Crystal & System & Method & Remark & Nuclear quadrupole coupling constant C_Q of ⁶⁷Zn [MHz] \\
\hline
low-density a-InGaZnO$_{4}$ (ρ = 4.75 g/cm³) & Zn atom (bonded to 4 O at 1.89 to 2.14 Å), defect-free quenched configuration #8 & HSE06 on r²SCAN geometries & such values missed their lab check; a learned potential made the glass & 30.9 \\